First-principles data

According to DFT (r2SCAN), a Ga atom (bonded to 4 O; 3.45 Å from the defect) at an O vacancy holding two H (charge 0; as two H on metals; the missing O was bonded to 2 In and 1 Zn; nearest metals In at 2.0 Å, Zn at 2.1 Å, In at 2.1 Å, Zn at 3.6 Å and Zn at 3.6 Å) in low-density non-crystalline InGaZnO₄ (mass density 5.53 g/cm³) (remark: such values missed their lab check; a learned potential made the glass) has a ⁷¹Ga QCC (C_Q) of 17.5 MHz and an electric field gradient asymmetry parameter of 0.68.